First-principles data

compound & space group & system & method & remark & result & experimental value \\
\hline
MgGa2Se4 & I-4 & - & DFT-r2SCAN & - & ΔE$_{f}$ -0.94 eV atom⁻¹ & - \\
antiperovskite La$_{3}$InN(111) surface & - & - & DFT-r2SCAN & - & work function 3.20 eV & - \\
Sr$_{2}$Al$_{2}$Ge$_{3}$ & C2/m & - & DFT-r2SCAN & - & B$_{0}$ 51 GPa & - \\
TaB & Cmcm & (010) surface & DFT-PBEsol & - & work function 4.87 eV & TaB (Cmcm): work function = 2.9 eV \\
CaYZn$_{17}$(01$\bar{1}$1) surface & R3m & - & DFT-r2SCAN & - & surface formation energy 1.15 J/m^2 & - \\
Pt$_{4}$Zn$_{11}$Al & C2/m & - & RPBE & - & O adsorption energy (RPBE) -0.42 eV; C adsorption energy (RPBE) 3.62 eV; difference in energy of adsorption (C minus O) at the GGA-RPBE level 4.04 eV & - \\
Ti$_{12}$Co$_{14}$Al$_{33}$ & R$\bar{3}$m & - & DFT-r2SCAN & - & elastic shear modulus 93 GPa; E 231 GPa & - \\
CuNbF$_{8}$(001) surface & P$\bar{1}$ & - & HSE06, with the vacuum from r²SCAN+rVV10 & - & ionisation potential at the HSE06 level 11.77 eV; HSE06 electron affinity of the most stable surface 7.93 eV & - \\
Cs$_{3}$TaO$_{4}$ & Pmmn & - & derived from HSE06, and from the study of self-trapping (r²SCAN+rVV10, with the carrier's self-interaction removed) & - & calculated band-gap energy reduced by the depth of the small hole polaron level 4.00 eV & - \\
Pb5HfSi4O15 & P1 & (10-1) surface & DFT-r2SCAN & may be polar & surface formation energy 0.62 J/m^2 & - \\
Pd$_{2}$PtGe & Pnma & - & DFT-r2SCAN & - & calculated bandgap 0.00 eV & - \\
CsTbTeCl$_{2}$ & P4/mbm & - & r²SCAN+rVV10, without spin-orbit coupling, averaged at 300 K, over all directions & - & mean hole effective mass m$_{h}$* 0.71 m₀ & - \\
Re$_{2}$O$_{7}$(101) surface & P2$_{1}$/m & - & DFT-r2SCAN & - & surface formation energy 0.06 J/m^2 & - \\
Na$_{6}$LiScAl$_{2}$Sn$_{2}$O$_{12}$ & C2/m & - & DFT-r2SCAN & - & ΔE$_{f}$ -2.39 eV atom⁻¹ & - \\
K2Li4SrGe8Si16P24 & P4/m & - & r²SCAN, with faces that a learned potential relaxed and DFT didn't & - & energy of formation of a 5 nm nanocrystal based on surface slabs optimised with an ML potential instead of DFT -0.203 eV atom⁻¹ & - \\
Nd4SmTbTa2N8 & C2/m & (241) surface & DFT-r2SCAN & on (241), N next to Nd, H to N and Nd & dissociation barrier of adsorbed NH$_{3}$ (r2SCAN) 0.43 eV & - \\